{"formula": "AuCs5AsP", "sg": "R3m, no. 160", "xc": "LDA", "remark": "doubtful: it includes the strain energy of another functional's geometry", "ΔE_mix vs. R-3m Cs5AuAs2 and R-3m Cs5AuP2 [meV per atom]": -0.710}